Computed values

## the gas-phase dissociation H2Se → SeH + H
CCSD(T)//ωB97X-D3(BJ) results
remark: not checked against measurements
bond dissociation energy at 0 K: 3.30 eV